Calculated properties

perovskite InCrO3, (001) surface, 5.2 Å film
functional: r2SCAN meta-GGA
remark: not the ground state
ionization energy: 5.18 eV

B2 PdAl (Pm-3m, cubic), substitutional Au impurity at the Pd site (AuPd), 1 in 16
functional: optB86b-vdW
density of states within about 0.4 eV of the Fermi energy: 0.328 states/eV per atom

Au3SnBi3 (R-3), (0001) surface, 11.3 Å film
functional: PBEsol+D3(BJ)
work function φ: 4.26 eV

monoclinic ordered Cd2Sn0.5Ge0.5O4 (C2/m, monoclinic), neutral H in an interstitial position (H(i)), 28-atom cell, from the pure elements
functional: DFT-LDA
remark: doubtful: it includes the strain energy of another functional's geometry
E_f: -0.40 eV

orthorhombic intermetallic Fe4RhNi3 (Pmma, orthorhombic)
functional: r2SCAN meta-GGA
unit-cell edge length a: 8.386 Å
lattice parameter b: 5.178 Å
lattice constant c: 4.351 Å

tetragonal zirconium rhodium germanide (Zr4RhGe) (I422, tetragonal), substitutional Y impurity at the Zr site (YZr), 1 in 16
functional: MACE-MPA-0 (machine-learned potential)
substitution energy E_sub: 0.41 eV

In3Sb2 (P-3m1), (10-10) surface, 12.7 Å film
functional: r2SCAN meta-GGA
surface energy γ: 0.38 J/m^2

Y3Cu2Zn4, (001) film, about 8 Å thick (on the ordered crystal's own axes)
functional: DFT-LDA
work function φ: 3.83 eV

monoclinic TaW2S3Se3 (Cm, monoclinic), atomically thin sheet, 3 layers
functional: HSEsol
remark: doubtful
work function φ: 5.48 eV

monoclinic intermetallic Y2RhSn (P2_1/m, monoclinic)
functional: vdW-DF3-opt1
remark: doubtful: it includes the strain energy of another functional's geometry
ΔEf: -0.82 eV per atom

rhombohedral intermetallic Y2Pd4Sn (R-3m, rhombohedral), (10-11) surface, 11.6 Å film
functional: r2SCAN meta-GGA
surface energy γ: 1.33 J/m^2

Pb6Sn2Se7Te (Pm), S substituting for Se (site 4 of 7), 1 in 14
functional: HSE06 hybrid DFT
remark: doubtful: it includes the strain energy of another functional's geometry
substitution energy E_sub: 0.19 eV